First-principles data

- MgLiCsS2 in I-4m2: PET-OMAD-S (machine-learned potential) volume 23.9 Å³/atom
- AlGa4AsSb4 in R3m, cadmium substitutional on aluminum, 1 out of 4: PBEsol substitution energy 0.70 eV
- GeS (germanium(II) sulfide) in Cmcm: PBEsol+D3(BJ) density of states within about 0.4 eV of the Fermi level 0.074 states/eV per atom
- SiTe (silicon monotelluride) in P-3m1: r2SCAN (remark: doubtful: it includes the strain energy of another functional's geometry) energy of formation 0.07 eV/atom